In the lab, TiCoSb (F-43m) shows a thermal conductivity of 25 W/(m K) (half-Heusler, 323 K, undoped). half-Heusler TiCoSb was studied in PBEsol, where its min. optical phonon freq. at Γ (imag. as negative) equals 238.3 cm^-1, its mean phonon thermal conductivity κph at a temperature of 300 K equals 24.71 W/(m·K) and its average lattice thermal conductivity of the isotopically pure crystal at 300 K equals 25.29 W/(m·K). Within r2SCAN, hexagonal Ag3 Rh1 in #187 is found to have a min. optical phonon freq. at Γ (imag. as negative) of 48.08 cm^-1.